formula; space group; functional; Drude plasma energy ħΩ_p [eV]; Fermi velocity vF (rms) [×10⁵ m/s]; resistivity–mean free path product (ρλ) [×10⁻¹⁶ Ω m²]; minimum plasma frequency [eV]; max. plasma freq. [eV]; ρλ along the most favorable axis [×10⁻¹⁶ Ω m²]
VNi2Pt; No. 139; DFT-r2SCAN; 3.89; 3.31; 11.6; 3.57; 4.04; 10.4
La4CoAu2; C2/m; DFT-r2SCAN; 2.71; 2.96; 21.8; 2.27; 3.18; 16.6
La6NiGe2; No. 189; DFT-r2SCAN; 2.25; 2.28; 24.5; 2.23; 2.30; 24.0
Ti2Ni3Cu2; No. 12; DFT-r2SCAN; 3.33; 3.45; 16.2; 2.72; 3.75; 12.4
Hg2GaBr; P21/m; r²SCAN+rVV10; 3.14; 8.97; 47.6; 1.71; 3.79; 35.0
Mg5RhAu4; P4/mmm; DFT-r2SCAN; 6.44; 9.77; 12.5; 5.45; 6.89; 11.2
LaNi3Rh2; Cmmm; DFT-r2SCAN; 4.20; 3.19; 9.78; 4.02; 4.33; 8.70
ScIn2; I41/amd; DFT-r2SCAN; 3.34; 4.12; 19.7; 2.32; 3.74; 15.7